| Compound | Space group | Theory | Result |
|---|---|---|---|
| Ba2CuMgNi2F14 | P-1 | r2SCAN+U | DOS(EF) 0.19 per eV per atom |
| TaNbFe | Ima2, orthorhombic | DFT (r2SCAN) | heat of formation 0.0 eV per atom |
| VFeRuGe | F-43m | DFT (r2SCAN) | unscreened Drude plasma energy 2.46 eV; lowest bulk plasmon energy 21.02 eV; solar absorptivity of the opaque material 43 %; VLT (10 nm film) 17 %; average interband ε₂ between 800 and 2500 nm 40 |
| Hf2TiCo2Si3 | Cmcm, orthorhombic | DFT (r2SCAN) | Ti-projected spin moment magnitude from a calculation with spin-orbit coupling 0.24 μB; Co-projected spin moment magnitude from a calculation with spin-orbit coupling 0.69 μB |